Formula	Case	Method	Remark	¹¹⁵In nuclear quadrupole coupling constant (C_Q) [MHz]
amorphous InGaZnO4 (a-InGaZnO4)	In atom (bonded to 5 O; 3.45 Å from the defect) at an O vacancy (charge 0; the missing O was bonded to 1 In, 1 Ga and 1 Zn; nearest metals In at 1.6 Å, Ga at 1.6 Å, Zn at 2.7 Å, Zn at 3.1 Å and Ga at 3.4 Å)	LAK on r2SCAN geometries	such values missed their lab check, which had only other elements; a learned potential made the glass	116